Calculated properties

amorphous Si₀.₆₆Ba₀.₃₄O₁.₆₆ by r²SCAN with HSE06's shift (remark: a learned potential made the glass) => calculated Tauc optical gap 6.232 eV, refractive index at 633 nm 1.624
amorphous Si₀.₄₆Sr₀.₃₈Al₀.₁₆O₁.₅₄ by r²SCAN with HSE06's shift (remark: a learned potential made the glass) => calculated Tauc optical gap 5.983 eV, refractive index at 633 nm 1.618
amorphous Se₀.₆₈As₀.₂₇Ge₀.₀₅ by r²SCAN with HSE06's shift (remark: a learned potential made the glass; this method failed a lab check: Tauc gap, between like materials) => calculated Tauc optical gap 1.630 eV
amorphous Ta₀.₅₅Ga₀.₂₇Pb₀.₁₈O₁.₉₆ by r²SCAN with HSE06's shift (remark: a learned potential made the glass) => calculated Tauc optical gap 4.332 eV, refractive index at 633 nm 2.080